First-principles data

AlH(N(CH₃)₂)* → AlH* + N(CH₃)₂* on Al/Co-terminated CoAl(110) / harmonic transition-state theory on RPBE//rev-vdW-DF2 / base-10 logarithm of the forward reaction rate constant in s⁻¹ at 200 °C -6.8 / base-10 logarithm of the forward reaction rate constant in s⁻¹ at 300 °C -3.7 / base-10 logarithm of the forward reaction rate constant in s⁻¹ at 400 °C -1.5 / base-10 logarithm of the per-site reverse rate constant in s⁻¹ at 300 °C and unit coverages 8.7
Si₃N₄, PKA on the N sublattice, β-Si₃N₄ type, primary knock-on atom on a 3-fold axis with 3 bonds to Si, simulation cell of 182 atoms at 0 K, initial velocity along [0.03 -0.27 0.24 1], at 41° to the vector to a bonded neighbour, aimed 0.9 Å off the N atom 2.7 Å ahead, one run at a recoil energy of 17.2 eV / r2SCAN molecular dynamics / potential energy relative to the perfect crystal at 293.1 fs 11.02 eV
an O vacancy in a stack of orthorhombic Hf0.5Zr0.5O2 between TiN(111) electrodes with 5.6 more O per nm², 6.7 Å from the electrode's outer plane at interface 2, in the orthorhombic Hf0.5Zr0.5O2, at a site bonded to 2 Hf + 2 Zr, 6.3×10¹³ per cm² / LAK (remark: one site in one model; the oxide holds a little charge at the Fermi level) / q at EF of the electrode 0.00 e
Ba-substituted polar orthorhombic ZrO₂ with Ba on 3.12% of cation sites and 1.56% of the O sites vacant to compensate it, biaxially strained (+3%) (001) film, one Zr₃₁BaO₆₃ special quasi-random supercell, monodomain state, direction 1 the long axis and direction 3 the polar axis, with P measured from fluorite / r2SCAN+rVV10 (remark: not checked against measurements) / stress-form piezoelectric constant (e33) -2.55 C/m² / stress-form piezoelectric constant (e31) -4.09 C/m² / stress-form piezoelectric constant (e32) -2.81 C/m² / stress-form piezoelectric constant (e15) -0.79 C/m² / stress-form piezoelectric constant (e24) 0.29 C/m²
gaseous BH2⁻, anion of: boron dihydride / ωB97M-V//ωB97X-D3(BJ) (remark: a ground state's spin is unsure) / spin multiplicity of the lowest electronic state 3
gas-phase dissociative electron attachment e⁻ + SiMe2(NC4H8) → SiMe(NC4H8) + CH3⁻, ligand: pyrrolidino / B2GP-PLYP-D3(BJ)//ωB97X-D3(BJ) (remark: not checked against measurements) / thermochemical reaction threshold ΔE(0 K) 2.07 eV
Mg-substituted polar orthorhombic ZrO₂ with Mg on 3.12% of cation sites and 1.56% of the O sites vacant to compensate it, in-plane cell vectors of the polar phase's (111) plane scaled by +1% biaxial strain, own orientation of lowest energy, one special quasi-random Zr₃₁MgO₆₃ cell / LDA (remark: not checked against measurements) / energy referenced to the polar Pca21 film 0.0 meV per formula unit
a-SiO₂ (4.1 OH/nm²), reaction O-H* + MoF6 → O-MoF5* + HF at a full inhibitor layer of trimethoxy(propyl)silane (bound by Si(nPr)(OMe)3 + H* → SiC5H13O2* + CH4O; 2.8 per nm²), less one molecule per cell,, 1.45 nm² surface unit cell / r2SCAN+rVV10 (remark: not checked against measurements; one patch of a glass that a learned potential made; the slab has a lower form) / ΔETS (vs. separated reactants) 0.36 eV / energy barrier with respect to the adsorbed state 0.93 eV / energy change of reaction from isolated reactants to adsorbed products -0.10 eV / reaction energy from the separated reactants to the separated products -0.12 eV